Computed values

Compound, Case, Method, Remark, Quadrupole coupling C_Q of ¹⁷O [MHz]
amorphous oxide with a metal composition of In:Ga:Zn = 1:3:2, "O atom (bonded to 1 Ga and 2 Zn at 1.83 to 1.95 Å), defect-free quenched configuration #5", LAK on r2SCAN geometries, such values missed their lab check; a learned potential made the glass, 5.02
a-InGaZnO₄, "O atom (bonded to 2 In, 1 Ga and 1 Zn; to 1 In, 1 Ga and 2 Zn without the defect; 2.35 Å from the defect) at an O vacancy (charge +2; the missing O was bonded to 1 In and 3 Zn; nearest metals Zn at 2.0 Å, In at 2.2 Å, Zn at 2.4 Å, Zn at 2.7 Å and Zn at 3.3 Å)", HSE06 on r2SCAN geometries, such values missed their lab check; a learned potential made the glass; includes a lasting rearrangement of the glass, 2.69